First-principles data

* lithium zinc thiophosphate (space group #82), ion: Li, by: interstitial: the learned potential PET-MAD (on structures that it relaxed and DFT didn't) Li interstitial migration energy Em (machine learning interatomic potential) 0.52 eV, MLIP lithium interstitial migration energy for three-dimensional diffusion 0.52 eV